r²SCAN+U run on double perovskite La2NiO6Ti (remark: without LO-TO splitting) finished: ω_max(Γ) = 748 cm-1